DFT results

Q: What does r2SCAN with HSE06 band edges give for Co on Ta's site in TbTaO4 [C2/c] (in the growth that favours it most)?
A: The E_form (EF at midgap) is 0.67 eV.

Q: What does r2SCAN with HSE06 band edges give for O on Se's site in YScO2Se [P21/m] (in the growth that favours it most)?
A: The defect formation energy at the valence band maximum (q = +1) is 1.95 eV, the defect formation energy at the valence band maximum (q = 0) is 2.15 eV and the defect formation energy at the valence band maximum (q = -1) is 4.98 eV.